Q: What does DFT (LDA) give for CsAuMnTe$_{2}$ (Cmme) (spin-parallel state)?
A: The largest local spin magnetic moment μ$_{spin}$ is 4.406 μB.

Q: What does WC give for MgMnF6 (P312)?
A: The largest local spin magnetic moment μ$_{spin}$ is 2.664 μB, the MAE per atom (> 0 for easy axis) is -0.009 meV/atom, the MAE per unit volume (positive for easy-axis anisotropy) is -0.130 MJ/m³ and the orbital part of the moment on the most strongly magnetic element is -0.013 μB.

Q: What does DFT-HSE06 give for Rb$_{2}$CuBrCl$_{2}$I (Amm2) (remark: not the ground state; doubtful: two programs disagree under PBEsol)?
A: The largest local spin magnetic moment μ$_{spin}$ is 0.525 μB.

Measurements on CuFeO2 (R-3m) find an ordered moment of 4.4 μB (delafosite, for Fe).
Q: What does SCAN give for delafossite CuFeO2 (R-3m)?
A: The largest local spin magnetic moment μ$_{spin}$ is 4.116 μB.